Simulation summary

At the PBE level, tetragonal PbTiO3 (space group P4mm) (+2.4% biaxial strain in the (100) plane) shows an energy relative to the unstrained structure of 4.925 meV per atom and a direction-averaged in-plane stress σ_ip (positive for tension) of 2.396 GPa. According to PBEsol, orthorhombic TiV₂NbO₈ (space group Cmm2, #35) has a volume per atom of 10.4 Å3/atom. According to PBEsol, SiGe (space group P63mc) (-3% biaxial strain in the (0001) plane) has a perpendicular strain ε_⊥ along the (0001) normal of 1.219 %. According to HSE06, rhombohedral LaBiCr₂O₆ (space group R3, #146) (at 5 GPa) has a calculated energy gap of 3.53 eV.